Simulation summary

With BEEF-vdW, we obtain for HfZr₃Pd₂ (P4mm, #99) an atomic volume of 20.2 A^3/atom.
Calculations on SrRuCuSi2 (I-4m2) with r²SCAN yield an E_form of -0.47 eV atom⁻¹.
Calculations on Ru₂Ge (Immm, #71) with GGA-PBEsol yield a computed band gap of 0.00 eV.
Calculations on AuCuGa₂Te₄ (I4̄2m, #121) with r2SCAN+SOC yield an atomic volume of 28.7 A^3/atom.
With r²SCAN, we obtain for Ti₂Pt₂NiCuAl₂ (P4̄m2, #115) (uniaxial strain ε = -3% along [001]) a DOS within ~0.2 eV of EF of 0.593 states/eV per atom, a strain-induced change in total energy of 1.814 meV per atom and a uniaxial stress (tension positive) of -1.349 GPa.
Calculations on LaZrCo₂Pb₂ (P3̄m1, #164) with GGA-PBEsol yield a DOS within ~0.2 eV of EF of 0.603 states/eV per atom, a Hill shear modulus of 50.90 GPa, a modulus of elasticity (Hill average) of 129.5 GPa, an elastic modulus C11 of 186.8 GPa, an elastic modulus C12 of 70.79 GPa and an elastic modulus C13 of 62.36 GPa.
Calculations on Hf₂SnS₆ (P3̄m1, #164) (under 0.5 GPa) with SCAN+rVV10 yield an atomic volume of 22.1 A^3/atom.
Calculations on Na₅PS (P4/mmm, #123) with GGA-PBEsol (remark: doubtful) yield an orientationally averaged effective hole mass (harmonic average) of 0.698 m_e.
Calculations on TiTeHBr (R3m) (on the lattice of ZrTeHBr) with rVV10 yield a minimum optical phonon frequency ω_min at the Γ point (imaginary modes negative) of 88.94 1/cm.
With r²SCAN, we obtain for LaO₂ (C2/m, #12) a shortest interatomic distance involving La of 2.404 Å.
With HSE, we obtain for Ti5TaN6 (P-3m1) an E_form of -1.69 eV atom⁻¹.
With PBEsol+DMFT, we obtain for Y₂Ni₂Te (P6̄m2, #187) (-2% (0001) biaxial strain) a largest persistent d-electron local moment in the paramagnet of 0.110 Bohr magnetons, a largest equal-time local magnetic moment of any d shell of 1.012 Bohr magnetons and a quasiparticle mass enhancement 1/Z of 1.231.